ZnCd3Te4 (space group P-43m) by MACE-MPA-0 (machine-learned potential) -> V/N 35 Å³ per atom
Ta2NbC3 (space group P-3m1) by LAK -> electronic DOS in a window of about ±0.4 eV centered on the Fermi energy 0.296 states/eV per atom
Hf2TiSnS8 (space group Cm), 2D form, 1 layer by LDA -> conduction band minimum below the vacuum level 5.9 eV
NbMoCN (space group P3m1), phosphorus on the nitrogen site (P_N) (next to 6 Mo), 1 in 8 by GGA-PBE -> length of lattice vector a 2.985 angstrom, unit cell dimension c 11.56 angstrom, avg. dopant–NN distance (6 neighbors) 2.361 angstrom, volume change per atom 3.016 %
W2SSe3 (space group P3m1), neutral sulfur vacancy defect (Vac_S), 24-atom cell, from the pure elements by PET-OMAD-S+D3(BJ) (machine-learned potential) -> defect formation energy 4.0 eV
Nb2HfO6 (space group P42/mnm) by HSE -> computed largest E_g near the Fermi energy 1.985 eV, computed electronic gap between occupied and empty levels 1.187 eV
S-phase MgCuAl2, gold on the copper site (Au_Cu), 1 in 8 by GGA-PBEsol -> electronic DOS in a window of about ±0.4 eV centered on the Fermi energy 0.270 states/eV per atom
InGaSb2 (space group P3m1), zinc on the gallium site (Zn_Ga), 1 in 9 by GGA-PBEsol -> length of lattice vector a 4.445 angstrom, unit cell dimension c 7.347 angstrom, avg. dopant–NN distance (4 neighbors) 2.644 angstrom, volume change per atom -0.571 %
InGa2Al2Sb5 (space group R3m), (11-20) face, 6.7 Å film by LDA (remark: doubtful: it includes the strain energy of another functional's geometry) -> γ_surf 0.6 J m⁻²
WRuO4 (space group Cmmm) by PET-OMAD-S (machine-learned potential) (remark: without LO-TO splitting) -> top zone-centre optical mode 755 cm⁻¹
WMoSSe3 (space group Cm) by PBE+D3(BJ) -> mean spacing of neighbouring layers 6.272 angstrom
Nb2GaC MAX phase (space group P63/mmc), neutral gallium-on-niobium antisite defect (Ga_Nb), 32-atom cell by r²SCAN -> electronic DOS in a window of about ±0.4 eV centered on the Fermi energy 0.381 states/eV per atom
Hg3S2Te (space group P3m1), (11-20) face, 6.6 Å film by r²SCAN -> IP 5.5 eV
ZrHf2C2N (space group C2) by revPBE -> computed band gap 0.0 eV
rutile TiO2 (space group P42/mnm), (100) face, 6.9 Å film by GGA-PBEsol -> conduction band minimum below the vacuum level 5.7 eV [experiment: TiO2 (rutile, P42/mnm): electron affinity 4 eV]
YSiGeTaO8 (space group I-4) by r²SCAN (remark: doubtful: it includes the strain energy of another functional's geometry) -> ΔH_mix relative to YGe2TaO8 (I-4) and YSi2TaO8 (I-4) -3.152 meV atom⁻¹
CdHgSSe (space group R3m), (11-20) face, 4.3 Å film by r²SCAN -> IP 5.9 eV
Ag2IBr (space group P4/nmm), (100) face, 8.6 Å film by PBE+D3(BJ) -> IP 5.8 eV
TaNi3 (space group Pmmn), (100) surface, 6.4 Å film by GGA-PBE -> electronic DOS in a window of about ±0.2 eV centered on the Fermi energy 0.463 states/eV per atom
NaKCl2 (space group P4/mmm), neutral potassium self-interstitial (K_i), 32-atom cell, from the pure elements by GGA-PBE -> defect formation energy 1.4 eV
GeBiSbTe4 (space group R3m), 2D form, 1 layer by LDA -> energy of cleavage 0.3 J m⁻²
MgO (space group Fm-3m), (110) face, 15.0 Å film by GGA-PBE -> conduction band minimum below the vacuum level 2.5 eV [experiment: MgO (rocksalt, Fm-3m): electron affinity 0.85 eV (300 K)]
PtAu2Cu9 (space group P-3m1), (0001) face, 19.2 Å film by PET-MAD-S 1.6 (machine-learned potential) -> γ_surf 1.4 J m⁻²
MoVS4 (space group Pmma) by PET-MAD-S 1.6 (machine-learned potential) (remark: doubtful: it includes the strain energy of another functional's geometry) -> ΔE_f -1.0 eV per atom